(001)-oriented polar orthorhombic HfO2 (space group Pca2_1) between short-circuited (110)-oriented tungsten electrodes, 8 cation planes thick, bcc W strained to fit the film, abrupt single-domain model, polarization counted from cubic fluorite, with 1/2 H added for each outermost cation at its top interface, polarized away from the top interface | RPBE on r²SCAN+rVV10 geometries (remark: not checked against measurements; includes any change in the interface's reconstruction) | hydrogenation energy of the interface relative to the stoichiometric one, referenced to H2 at 0 K, uncorrected: -0.27 eV per H added
(001)-oriented polar orthorhombic ZrO2 (space group Pca2_1) between short-circuited (110)-oriented tungsten electrodes, 8 cation planes thick, bcc W strained to fit the film, abrupt single-domain model, polarization counted from cubic fluorite, with 1/2 H added for each outermost cation at its top interface, polarized toward the top interface | LDA on r²SCAN+rVV10 geometries (remark: not checked against measurements; includes any change in the interface's reconstruction) | hydrogenation energy of the interface relative to the stoichiometric one, referenced to H2 at 0 K, uncorrected: -0.85 eV per H added
a shorted capacitor of wurtzite AlN (0001) between Ru(0001) electrodes, 8 cation planes thick, hcp Ru strained to fit the film, abrupt single-domain model, with 1/3 H added for each outermost cation at its top interface, polarized toward the top interface | LDA on r²SCAN+rVV10 geometries (remark: not checked against measurements; includes any change in the interface's reconstruction) | hydrogenation energy of the interface relative to the stoichiometric one, referenced to H2 at 0 K, uncorrected: -0.59 eV per H added